formula	space group	case	theory	remark	result
(011) twin grain boundary in MnP-type NiSi decorated with interstitial F atoms	-	solute coverage of 1.51 nm⁻²	r2SCAN	-	minimum F-Si distance 1.63 Å; minimum F-Ni distance 2.04 Å; Bader charge of the F solute -0.92 e; additional expansion perpendicular to the boundary plane vs. the clean boundary 0.26 Å
RuSi (ruthenium monosilicide)	Pm-3m	one F atom captured by the Ru monovacancy, F coordinated by 3 Si and 1 Ru	r2SCAN	-	minimum F-Si distance 1.86 Å; minimum F-Ru distance 2.31 Å; off-center displacement of F from the vacancy at the nearest ideal Ru site 0.84 Å
TiSi (titanium monosilicide)	Pnma	interstitial F (F<sub>i</sub>) diffusion, highest saddle point on the [010] migration path, F adjacent to 1 Si and 2 Ti	r2SCAN	-	minimum F-Si distance 1.73 Å; minimum F-Ti distance 1.99 Å; shortest distance from F to any Si site of the undistorted host lattice 1.42 Å; F jump distance 1.59 Å
F at the asymmetric 61.9° grain boundary (1 -5 5)/(-7 -1 1) (Σ17) in fluorite CoSi2	-	lowest configuration found in the search, areal density 3.96 solute atoms/nm²	r2SCAN	the solute changed the boundary's structure; a lower structure may exist	minimum F-Si distance 1.62 Å; mean Bader charge on solute F -0.91 e; Voronoi volume averaged over the fluorine impurity atoms 15.7 Å^3
TiSi<sub>2</sub> (titanium disilicide)	Cmcm	F at an interstitial site, most favorable position, F surrounded by 1 Si and 2 Ti atoms	r2SCAN	-	minimum F-Si distance 1.69 Å; minimum F-Ti distance 2.08 Å; shortest distance from F to any Si site of the undistorted host lattice 1.15 Å